## BiSc₂Ga₃N₆ (P3m1)
PBEsol results
remark: doubtful
electron band mass: 2.58 m₀

## BaCaHf₂O₆ (I4mm)
LDA results
electron band mass: 0.56 m₀